Computed values

Task: estimate the r²SCAN result for CGe14Si (P3m1).
Answer: enthalpy of formation 0.19 eV per atom